HSE06 gives TiSi₃O₈ (P-3m1) (P3m1 ordering, 20% unlike pairs) (remark: doubtful: it includes the strain energy of another functional's geometry) a relative energy vs. the P3m1 ordering with 50% heteroatomic pairs of 16.95 meV/atom.